DFT results

Within PBEsol, Nb5N6 (space group P63/mcm) (-1.5% biaxial strain in the (0001) plane) is found to have a density of states within about 0.4 eV of the Fermi level of 0.310 states/eV per atom, an energy relative to the unstrained cell of 9.689 meV/atom and a mean in-plane stress, positive in tension of -9.556 GPa.
intermetallic AgCu$_3$Ni$_2$Sn$_2$ (space group Amm2) (-3% (010) biaxial strain) was studied in PET-MAD-S 1.6 (machine-learned potential), where its volume equals 14 Å³ per atom.